Computed values

Measurements on CsH (Fm-3m) find a band gap of 4.4 eV (at zero pressure). According to HSE06, CsH (Pm-3m) has a computed minimum direct band gap of 3.65 eV.